Computed values

Compound; System; Theory; Remark; E_a for desorption of the gaseous product (Arrhenius, 250 °C) [eV]; log10(k_des/s⁻¹) of the gaseous product at 250 °C
SiOCH, modeled as methylated amorphous SiO₂ with 2.8 Si-CH₃ and 1.4 OH per nm²; reaction O-H* + HfI4 → O-HfI3* + HI, 1.45 nm² surface unit cell, gas-phase pressure of 10 Pa; transition-state theory on ωB97M-V//r²SCAN+rVV10; "not checked against measurements; one patch of a glass that a learned potential made; the slab may have a lower form"; 0.34; 10.6